Simulation summary

Zn2SnGeO6 in R3, -3% biaxial strain in the (10-10) plane | SevenNet-0 (machine-learned potential) | strain energy per atom 17.91 meV per atom | direction-averaged in-plane stress σ<sub>ip</sub> (positive for tension) -8.980 GPa
trigonal ordered Sn<sub>0.2</sub>Si<sub>0.8</sub>C in P3m1, +1.12% shear strain between [1-100] and [11-20] | PET-OMAD-S (machine-learned potential) | strain energy per atom 0.676 meV per atom | stress in shear 1.689 GPa